Computed values

Formula	Symmetry	System	Method	Remark	Result
Lu₂AlNbO₇	Cm, monoclinic	point defect Nbᵢ (q = 0), 33-atom cell	AK13	-	total spin moment per cell 1 μ_B; maximum local spin moment 0.720 μ_B
CsTiTe₂	C2/c, monoclinic	point defect Te(Ti) (q = 0), 32-atom cell	DFT-PBEsol	-	total spin moment per cell 4 μ_B; maximum local spin moment 0.847 μ_B
Cu2HgGeS3Se	Cm	In substituting for Hg, 1 in 4	DFT (LDA)	doubtful	total spin moment per cell 0.064 μ_B; maximum local spin moment 0.019 μ_B
rhombohedral La2MnNiO6	R-3	Co substituting for Ni, 1 in 4	DFT-r2SCAN	-	total spin moment per cell 21 μ_B; maximum local spin moment 2.771 μ_B
scheelite-type YVO4	I41/a	Fe substituting for V, 1 in 4	AK13	-	total spin moment per cell 3 μ_B; maximum local spin moment 2.283 μ_B
UGeO₄	I4₁/a, tetragonal	point defect Ge(U) (q = 0), 24-atom cell	DFT-PBEsol	-	total spin moment per cell 4 μ_B; maximum local spin moment 1.537 μ_B
YCoF₅	C2/c, monoclinic	point defect Co(Y) (q = 0), 28-atom cell	SOGGA	-	total spin moment per cell 16 μ_B; maximum local spin moment 2.854 μ_B
V3GaO8	Cm	Ti substituting for V (site 1 of 3), 16.7% Ti	DFT-HSE06	-	total spin moment per cell 3 μ_B; maximum local spin moment 1.026 μ_B
ScGaAlN₃	Cmc2₁, orthorhombic	point defect Vac(Sc) (q = 0), 24-atom cell	TPSS	-	total spin moment per cell 2.998 μ_B; maximum local spin moment 0.736 μ_B
La₄NS₃Cl₃	P6₃mc, hexagonal	point defect C(N), 1 in 4	DFT-PBEsol	-	total spin moment per cell 1 μ_B; maximum local spin moment 0.506 μ_B
Mn2VPO7	Cm	Fe substituting for Mn, 1 in 8	r2SCAN+rVV10	-	total spin moment per cell 39 μ_B; maximum local spin moment 4.204 μ_B
Ag₂HfCl₆	-	point defect Vac(Ag) (q = 0) in a sheet, 36-atom cell	BEEF-vdW	-	total spin moment per cell 1.004 μ_B; maximum local spin moment 0.095 μ_B
NaZnAsO₄	I4̄, tetragonal	point defect Sb(Zn), 1 in 5	DFT-PBEsol	-	total spin moment per cell 1 μ_B; maximum local spin moment 0.205 μ_B
TiO₂-II	-	point defect Mn(Ti), 1 in 8	DFT-PBEsol	-	total spin moment per cell 3 μ_B; maximum local spin moment 2.454 μ_B
Hg7STe6	I-4m2	neutral Hg vacancy (site 1 of 4), 28-atom cell	DFT-PBEsol	doubtful	total spin moment per cell 0.378 μ_B; maximum local spin moment 0.049 μ_B
tetradymite Bi₂Te₂S	-	point defect Er(Bi), 1 in 14	rVV10	-	total spin moment per cell 2.926 μ_B; maximum local spin moment 2.715 μ_B
Na₂AgTlF₆	R3, rhombohedral	point defect Tlᵢ (q = 0), 30-atom cell	r2SCAN+D3(BJ)-ATM	doubtful	total spin moment per cell 0.125 μ_B; maximum local spin moment 0.036 μ_B
In₅AlAs₆	P31m, trigonal	point defect Vac(As) (q = 0) (site 3 of 3), 36-atom cell	DD-RSH-CAM	-	total spin moment per cell 1 μ_B; maximum local spin moment 0.042 μ_B
ε-Fe₅Al₈	-	point defect Au(Al) (12-fold site), 1 in 16	HSE12	doubtful	total spin moment per cell 21.61 μ_B
CsSr2Nb3O10	P4/mmm	Mo substituting for Nb (6-fold site), 1 in 6	DFT-PBEsol	doubtful	total spin moment per cell 0.125 μ_B; maximum local spin moment 0.056 μ_B
Ca2LaRuO6	Pc	N substituting for O (site 4 of 6), 1 in 24	DFT-r2SCAN	not the ground state	total spin moment per cell 9 μ_B; maximum local spin moment 1.787 μ_B
tetragonal perovskite PbTiO₃	-	vanadium incorporated on the Ti sublattice, 8.33% V	DFT-r2SCAN	-	total spin moment per cell 1 μ_B
ordered In₀.₅Ga₀.₅As₀.₂₅Sb₀.₇₅	P3m1, trigonal	point defect Te(As), 1 in 4	optB86b-vdW	doubtful	total spin moment per cell 0.002 μ_B; maximum local spin moment 0.000 μ_B
LiRuF6	P312	neutral Li interstitial, 24-atom cell	DFT-PBEsol	-	total spin moment per cell 8 μ_B; maximum local spin moment 1.887 μ_B
LiBr	F-43m	neutral Li vacancy, 54-atom cell	DFT (LDA)	-	total spin moment per cell 1 μ_B; maximum local spin moment 0.185 μ_B
tetragonal SrHfO₃	-	point defect In(Sr), 1 in 8	r2SCAN+rVV10	-	total spin moment per cell 1 μ_B; maximum local spin moment 0.311 μ_B
In3Ga2Al2P7	R3m	neutral Ga vacancy (site 1 of 2), 42-atom cell	AM05	doubtful: the moment doesn't fit the electron count, so bands are partly filled on this k-mesh	total spin moment per cell 0.555 μ_B; maximum local spin moment 0.060 μ_B
CaPS₃	P2₁/c, monoclinic	point defect I(S) (site 3 of 3), 1 in 24	r2SCAN-L	-	total spin moment per cell 1 μ_B; maximum local spin moment 0.214 μ_B
Ta2VFe	P4/mmm	Co substituting for Fe, 1 in 8	DFT-PBEsol	doubtful	total spin moment per cell 1.725 μ_B
La₂MoO₆	I4₁/acd, tetragonal	point defect Pb(Mo), 1 in 4	DFT-r2SCAN	-	total spin moment per cell 2 μ_B; maximum local spin moment 0.177 μ_B
CoIn2O4	Fd-3m	neutral Co vacancy, 28-atom cell	r2SCAN+rVV10	-	total spin moment per cell 11 μ_B; maximum local spin moment 2.953 μ_B
Ba3Cr2S6	R-3c	neutral Ba vacancy, 44-atom cell	DFT-r2SCAN	not the ground state	total spin moment per cell 22 μ_B; maximum local spin moment 2.904 μ_B